DFT results

Fe₄Pt₅Ni₄ (I4/m, #87)
functional: DFT (PBEsol)
remark: without LO-TO splitting
highest-frequency Γ mode without LO–TO splitting: 266 cm-1

TiV2NiSi2 (R-3m)
functional: DFT (PBEsol)
remark: without LO-TO splitting
highest-frequency Γ mode without LO–TO splitting: 388 cm-1

Ta₄CN (C2/m, #12)
functional: MACE-MPA-0 (machine-learned potential)
remark: without LO-TO splitting
highest-frequency Γ mode without LO–TO splitting: 552 cm-1

Ni₄GeSi₃ (Pmn2₁, #31)
functional: DFT (PBEsol)
remark: without LO-TO splitting
highest-frequency Γ mode without LO–TO splitting: 407 cm-1

Ag₃Cu₂ (P4/nmm, #129)
functional: MACE-MPA-0 (machine-learned potential)
remark: without LO-TO splitting
highest-frequency Γ mode without LO–TO splitting: 212 cm-1

Cd2Zn3SSe4 (C2)
functional: PET-OMAD-S (machine-learned potential)
remark: without LO-TO splitting
highest-frequency Γ mode without LO–TO splitting: 300 cm-1

SrMnRhGe₂ (I4̄m2, #119)
functional: SevenNet-l3i5 (machine-learned potential)
remark: without LO-TO splitting
highest-frequency Γ mode without LO–TO splitting: 243 cm-1

TiTaSb (I4/mmm, #139)
functional: PET-MAD-S 1.6 (machine-learned potential)
remark: without LO-TO splitting
highest-frequency Γ mode without LO–TO splitting: 238 cm-1

Ca₃Ir₄Sn₄ (I4̄3m, #217)
functional: SevenNet-l3i5 (machine-learned potential)
remark: without LO-TO splitting
highest-frequency Γ mode without LO–TO splitting: 243 cm-1

Mn2Fe2Co (R3m)
functional: DFT (r2SCAN)
remark: without LO-TO splitting
highest-frequency Γ mode without LO–TO splitting: 293 cm-1

ScSbSe (P4/nmm)
functional: DFT (PBEsol)
remark: without LO-TO splitting
highest-frequency Γ mode without LO–TO splitting: 256 cm-1

SrBiO₂Cl (P2₁/m, #11)
functional: MACE-MPA-0 (machine-learned potential)
remark: without LO-TO splitting
highest-frequency Γ mode without LO–TO splitting: 559 cm-1

CoSn₈ (P6̄2m, #189)
functional: PET-OMat-S (machine-learned potential)
remark: without LO-TO splitting
highest-frequency Γ mode without LO–TO splitting: 181 cm-1

Ba8AuIn2 (C2/m)
functional: PET-MAD-S 1.6 (machine-learned potential)
remark: without LO-TO splitting
highest-frequency Γ mode without LO–TO splitting: 98 cm-1

La₂ZnSi (P2₁/m, #11)
functional: MACE-MPA-0 (machine-learned potential)
remark: without LO-TO splitting
highest-frequency Γ mode without LO–TO splitting: 218 cm-1

Sn₃AsTe₂ (I4/mmm, #139)
functional: DFT (LDA)
remark: without LO-TO splitting
highest-frequency Γ mode without LO–TO splitting: 149 cm-1

KLi2AcBi2 (P-3m1)
functional: DFT (PBEsol)
remark: without LO-TO splitting
highest-frequency Γ mode without LO–TO splitting: 329 cm-1

Mg2Ag3In (P-3m1)
functional: PET-OMAD-S (machine-learned potential)
remark: without LO-TO splitting
highest-frequency Γ mode without LO–TO splitting: 228 cm-1

lanthanum pyrosilicate (La₂Si₂O₇) (C2/m, #12)
functional: SevenNet-l3i5+D3(BJ) (machine-learned potential)
remark: without LO-TO splitting
highest-frequency Γ mode without LO–TO splitting: 1014 cm-1

Nb₂Ru₃Al (P4/mmm, #123)
functional: PET-OMat-S (machine-learned potential)
remark: without LO-TO splitting
highest-frequency Γ mode without LO–TO splitting: 344 cm-1

Ca2CuGe2 (C2/m)
functional: DFT (PBEsol)
remark: without LO-TO splitting
highest-frequency Γ mode without LO–TO splitting: 236 cm-1

CaMgIn (P4/nmm)
functional: DFT (PBEsol)
remark: without LO-TO splitting
highest-frequency Γ mode without LO–TO splitting: 236 cm-1

RuPtP (F4̄3m, #216)
functional: PET-MAD-S 1.6 (machine-learned potential)
remark: without LO-TO splitting
highest-frequency Γ mode without LO–TO splitting: 303 cm-1

Mg₃Pd₂Ag₃ (P6̄2m, #189)
functional: PET-OMat-S (machine-learned potential)
remark: without LO-TO splitting
highest-frequency Γ mode without LO–TO splitting: 274 cm-1

Ga3NPSb (Imm2)
functional: DFT (PBEsol)
remark: without LO-TO splitting
highest-frequency Γ mode without LO–TO splitting: 418 cm-1

Zn₅S₂Te₃ (I4̄m2, #119)
functional: Stillinger-Weber (force field)
remark: without LO-TO splitting
highest-frequency Γ mode without LO–TO splitting: 431 cm-1

Mg₂CdZnO₄ (I4̄2m, #121)
functional: MACE-MPA-0 (machine-learned potential)
remark: without LO-TO splitting
highest-frequency Γ mode without LO–TO splitting: 486 cm-1

manganese disilicide (MnSi₂) (I4/mmm, #139)
functional: DFT (r2SCAN)
remark: without LO-TO splitting
highest-frequency Γ mode without LO–TO splitting: 511 cm-1

ZrPd₃ (I4/mmm, #139)
functional: PET-OMat-S (machine-learned potential)
remark: without LO-TO splitting
highest-frequency Γ mode without LO–TO splitting: 172 cm-1

Ti₄GeSi (P4/mcc, #124)
functional: MACE-MPA-0 (machine-learned potential)
remark: without LO-TO splitting
highest-frequency Γ mode without LO–TO splitting: 314 cm-1

CoPdNi₃ (R3m, #160)
functional: DFT (PBEsol)
remark: without LO-TO splitting
highest-frequency Γ mode without LO–TO splitting: 297 cm-1

AuCuSn₃ (P1̄, #2)
functional: PET-OMat-S (machine-learned potential)
remark: without LO-TO splitting
highest-frequency Γ mode without LO–TO splitting: 164 cm-1